Formula & Symmetry & System & Functional & Remark & Result \\
\hline
Si3H8* → SiH3SiH2* + SiH3* step on Si-terminated TaSi2(10-12) already holding 7.9 CH3O* per nm² & - & in-plane cell area 1.53 nm² & RPBE//rev-vdW-DF2 & the layer has a lower arrangement that the search missed; the surface itself rearranges; counts from the reactant's rearranged layer; the top may be too high, as its layer is in a higher form than the reactant's; the search may have missed a lower arrangement of the layer; may include a further rebuilding of the surface; getting through the layer probably has a higher barrier; only an estimate, as no saddle converged; it binds differently on the clean surface; the clean surface's value is doubtful & transition-state destabilisation relative to the clean surface, both energies referenced to the gas (positive = less stable) 2.97 eV \\
interstitial oxygen in amorphous indium gallium zinc oxide (In:Ga:Zn = 2:1:1) & - & at a site where it sits at charge 0 as a peroxide ion, one O bonded to In at 2.25 and 2.34 Å, the other O to In at 2.23, 2.29 and 2.30 Å, E_F at the CBM, referenced to ½O2 & r2SCAN & a learned potential made the glass; not checked against measurements, and a related check on crystals missed; one site in one model; includes a lasting rearrangement of the glass & formation energy in charge state -2 -0.73 eV \\
hydroxylated monoclinic HfO2(-111), with 2.3 terminal OH, 2.3 bridging OH and 2.3 H2O per nm² & - & C atom (bonded to 2 C and N) of intact adsorbed aniline, coverage 0.76 per nm² & PBEsol ΔSCF on r2SCAN+rVV10 geometries & its lab check passed, but had no case like this & C 1s binding energy (referenced to the vacuum level of the adsorbate-free surface, calibrated to one measured line) 291.04 eV \\
amorphous InGa3Zn2O8 capped with amorphous Al2O3 & - & O atom (bonded to 4 Al at 1.89 to 2.13 Å; 2.6 Å from the defect's centre; 1.9 Å into the amorphous Al2O3 from the interface) at an O vacancy (charge 0; 1.9 Å into the amorphous Al2O3 from the interface) in a stack & HSE06 ΔSCF & atoms' shifts narrowly missed their lab check; one small model of the interface & XPS binding-energy shift of O 1s from the same atom's defect-free value 0.66 eV \\
ZrC & Fm-3m, #225 & Sc in solid solution, chemical-potential range limited by precipitation of the pure elements or by vacancies forming spontaneously, without other compounds as competing phases & optB86b-vdW on r2SCAN geometries & the same calculation in r2SCAN missed its lab check; this route is in doubt & Q (V_Zr mechanism, equilibrium, Zr-rich, from the most stable site) 12.18 eV; activation energy for Zr-vacancy-mediated diffusion at equilibrium under C-rich conditions, referenced to the most stable site 10.99 eV \\
amorphous In-Zn oxide (In:Zn = 1:1) & - & Zn atom (bonded to 4 O; 3.55 Å from the defect) at interstitial H (charge -1; as a hydroxyl; nearest metals In at 2.5 Å, In at 2.7 Å, In at 2.8 Å, In at 2.8 Å and In at 3.1 Å) & r2SCAN & such values missed their lab check; a learned potential made the glass; it may ionize in a larger cell; metals trap two of the electrons, and in HSE06 such forms are almost never as stable as charge +1 & ⁶⁷Zn quadrupolar coupling constant C_Q -15.9 MHz; EFG asymmetry parameter η 0.72 \\
β-ZrF4(100) + 1 ZrF4 unit & - & reaction Zr(CH3COO)* + F* + CH3COOH(g) → Zr(CH3COO)2* + HF(g) at the added Zr atom (originally bonded to 6 F), surface area of 1.54 nm² per cell & rev-vdW-DF2//r2SCAN+rVV10 & not checked against measurements & ligand uptake energy (negative = exothermic) -0.33 eV \\
gas-phase proton-transfer reaction Sn(CH3O)Cl + CH3OH → Sn(CH3O)2 + HCl & - & - & PW6B95-D3(BJ)//ωB97X-D3(BJ) & - & enthalpy of reaction at 298 K 71.5 kJ/mol \\
α-cristobalite SiO2(101) with a single-silanol density of 4.9 nm⁻² & - & band of the Mo-N stretch of NH bonded to Mo and N (one mode per cell) at the reacting site after the step O-MoCl4* + N2H4 → O-MoCl3(NHNH2)* + HCl (earlier: MoCl5 binds at O-H and loses Cl as HCl), in-plane cell area of 1.6 nm² & r2SCAN+rVV10 & not checked against measurements; the product may have lower forms & IR band intensity per simulation cell (electric field along the surface normal) 2.5 km/mol \\
an extra K atom in amorphous Sc2O3 & - & Fermi level at mid-gap & r2SCAN & not checked against measurements; a learned potential made the glass & equilibrium charge state 1 e \\
bare rutile TiO2(110) & - & ordered monolayer of the phosphonic acid C7H9O3P (R-PO(OH)2 → RPO3H* + H*, R = benzyl, H* on a surface anion), grafting density 5.23 molecules/nm², 2 per simulation cell & BEEF-vdW on rev-vdW-DF2 geometries & this kind of calculation missed its lab check; sensitive to the slab's thickness; such changes were mostly too negative; not every molecule is bonded to the surface; protons moved, so the layer isn't quite the equation's product & change in work function after coating, taken as the vacuum-level step with band bending neglected -1.46 eV \\
m-ZrO2 & - & vacant oxygen site paired with an yttrium-on-zirconium substitution, charge +1, on the O site with 3 Zr at 2.05 to 2.16 Å, atom: O with 2 Zr at 2.00 to 2.11 Å and 1 Y at 2.24 Å, 2.2 Å from the defect & PBEsol ΔSCF on r2SCAN geometries & such values missed their lab check & O 1s XPS chemical shift vs. the equivalent site in the defect-free crystal 0.18 eV; O 1s core-level binding energy shift relative to the average over O sites in the perfect crystal -0.04 eV \\